With r²SCAN, we obtain for orthorhombic Y$_3$Au$_4$Zn$_2$ in No. 38 (metal: Y) a reduction potential vs. Y of 0.36 V, a specific capacity for the first step of reduction by yttrium of 31 mAh/g, an anodic limit vs. Y of 0.47 V and a theoretical Y capacity of the first oxidation plateau of 48 mAh/g.